Simulation summary

| crystal | space group | case | method | result |
|---|---|---|---|---|
| WMoS4 | P-6m2 | +1.5% biaxial strain in the (0001) plane | PET-OMAD-S+D3(BJ) (machine-learned potential) | strain energy 6.999 meV per atom; avg. in-plane stress (+ = tension) 4.434 GPa |
| SiC2 | P-3m1 | under biaxial strain of -0.5% in the (0001) plane | Tersoff (force field) | volume per atom 9.3 Å3/atom |
| CuCo3 | P-6m2 | +3.38% shear strain between [1-100] and [0001] | r2SCAN meta-GGA | density of states within about 0.2 eV of the Fermi energy 0.849 states/eV per atom; average v_F 3.190 10⁵ m/s; spin polarization around the Fermi energy -69.35 %; largest local magnetic moment (spin contribution) 1.849 μB; strain energy 2.806 meV per atom; τ_shear 2.345 GPa |
| Ga3PSb2 | Imm2 | - | DFT-LDA | calculated lowest direct bandgap 0.232 eV |